| Formula | Space group | Theory | Remark | Alloy formation enthalpy from the P-6m2 parent compounds CaMg4Y and BaMg4Y [meV atom⁻¹] |
|---|---|---|---|---|
| ordered Ba0.5Ca0.5Mg4Y | P3m1 | PW91 | doubtful: it includes the strain energy of another functional's geometry | 3.533 |